Calculated properties

MnAg3Se4 (I-42m) by r2SCAN+rVV10 -> D_calc 5.84 g/cm^3
C13H11FO4 (P-1) by hybrid DFT (HSE06) -> calculated minimum vertical gap between the valence and conduction bands 3.62 eV, calculated Eg (with SOC) 3.62 eV
zirconium tetrachloride (ZrCl4) (P2/c) by r2SCAN+rVV10 -> ⟨V_Bader⟩(Zr) 11.9 Å³, ⟨V_Bader⟩(Cl) 30.9 Å³
AlGa2Sc3 (P4/mmm) by DFT (r2SCAN) -> electron occupation of the 3d subshell per scandium atom 2.0, centroid of the occupied Sc 3d PDOS (EF = 0) -1.99 eV, electron occupation of the 4s subshell per gallium atom 1.2, centroid of the occupied Ga 4s PDOS (EF = 0) -6.85 eV, electron occupation of the 4p subshell per gallium atom 2.4, centroid of the occupied Ga 4p PDOS (EF = 0) -2.79 eV
TcFeSr2O6 (I4/m) by r2SCAN+U -> Fermi-level density of states 0.30 per eV per atom
PtCaSi2 (Cmcm) by DFT (r2SCAN) -> plasma frequency 3.77 eV, Fermi velocity vF (rms) 5.57 ×10⁵ m/s, product of resistivity and mean free path 21.3 ×10⁻¹⁶ Ω m², minimum unscreened plasma frequency 2.82 eV, maximum Drude plasma frequency 4.74 eV, electrical resistivity times electron mean free path (ρ·λ) for transport along the best axis 14.6 ×10⁻¹⁶ Ω m²
Pb2KIO6 (P2_1/c) by DFT (r2SCAN) -> electron occupation of the 5p subshell per iodine atom 1.4, occupied I 5p band center relative to the valence band maximum -5.85 eV, electron occupation of the 2p subshell per oxygen atom 5.0, occupied O 2p band center relative to the valence band maximum -2.29 eV
C20H22CdN8O6 (P-1) by r2SCAN+rVV10 -> mean atomic volume 9.5 Å³ per atom